DFT results

Q: What does PBEsol on r2SCAN+rVV10 geometries give for perovskite BaZrO3 with 1 Y for Zr and 1 Ta for Zr in 8 formula units (lowest arrangement found, stress-free, space group P4/m, pseudocubic axes a ≤ b ≤ c) (remark: not checked against measurements)?
A: The average Born effective charge of Ba along the a axis is 2.71 e, the ⟨Z*bb⟩ of Ba is 2.71 e, the mean Ba Born charge Z* parallel to the c axis is 2.82 e, the average Born effective charge of Zr along the a axis is 6.04 e, the ⟨Z*bb⟩ of Zr is 6.04 e and the mean Zr Born charge Z* parallel to the c axis is 6.07 e.